First-principles data

Formula, Case, Theory, Remark, "log10 of the probability of reaction per impinging gas molecule at 300 °C, provided the layer does not block it"
H2O* → OH* + H* on Ir(111) at an hfac precoverage of 1.9 nm⁻², "1.61 nm² cell, hfac: hexafluoroacetylacetonate", harmonic transition-state theory on rev-vdW-DF2, "this method missed its lab check on clean surfaces' barriers; the layer rearranges into a higher form than its reference, and a lower one may exist; any barrier to entering the layer is left out", -4.3
reaction Ru(cymene)(chd)* → Ru(cyclo[C(CH(CH2)(CH3))CHCHC(CH3)CHCH])(chd)* + H* on Ru(10-15) precovered with 0.6 cymene per nm², "1.69 nm² cell, chd: 1,3-cyclohexadiene, cymene: p-cymene", harmonic transition-state theory on optB88-vdW//rev-vdW-DF2, "the same calculation in rev-vdW-DF2 missed its lab check on clean surfaces' barriers; the search may have missed a lower arrangement of the layer; may be too fast, as any rise to the separated fragments isn't counted", 0.0
HCOOH(ad) → HCOO(ad) + H(ad) on EtCp/Rh(211) (EtCp precoverage 1.7 × 10¹⁴ cm⁻²), 1.78 nm² cell, harmonic transition-state theory on optB88-vdW//rev-vdW-DF2, the same calculation in rev-vdW-DF2 missed its lab check on clean surfaces' barriers; any barrier to entering the layer is left out, 0.0
the reaction MoCp2Cl2* → MoCp2Cl* + Cl* on Mo(110) precovered with 3.4 C2H5 per nm², 1.75 nm² cell, harmonic transition-state theory on RPBE//rev-vdW-DF2, "any barrier to entering the layer is left out; may be too fast, as any rise to the separated fragments isn't counted", -8.9
reaction Sc(MeCp)3* → Sc(MeCp)2* + (MeCp)* on Al/Sc-terminated Al3Sc(111) precovered with 2.0 (MeCp) per nm², 2.03 nm² cell, harmonic transition-state theory on r²SCAN+rVV10//rev-vdW-DF2, "the same calculation in rev-vdW-DF2 missed its lab check on clean surfaces' barriers; the barrier may be too high, as the path starts above the reactants' lowest state; the surface itself rearranges; the layer rearranges into a higher form than its reference, and a lower one may exist; any barrier to entering the layer is left out; no saddle, and the path may rise further; may be too fast, as any rise to the separated fragments isn't counted", -3.4
the reaction SiH3CH3* → SiH2CH3* + H* on Ni/Si-terminated NiSi(111) precovered with 1.9 (Cp) per nm², 1.54 nm² cell, harmonic transition-state theory on optB88-vdW//rev-vdW-DF2, the same calculation in rev-vdW-DF2 missed its lab check on clean surfaces' barriers; any barrier to entering the layer is left out, -2.2
reaction RuCl2(CO)3* → RuCl(CO)3* + Cl* on Ru/Si-terminated CsCl-type RuSi(110) with 3.1 N(CH3)2 per nm² preadsorbed, 0.97 nm² cell, harmonic transition-state theory on RPBE//rev-vdW-DF2, "the barrier may be too high, as the path starts above the reactants' lowest state; the surface itself rearranges; may be too fast, as any rise to the separated fragments isn't counted", -15.6
AlH(CH3)2* → Al(CH3)2* + H* on Al/Ni-terminated NiAl(110) with 3.7 Cp/nm² preadsorbed, 1.64 nm² cell, harmonic transition-state theory on RPBE//rev-vdW-DF2, "the layer rearranges into a higher form than its reference, and a lower one may exist; any barrier to entering the layer is left out", -5.6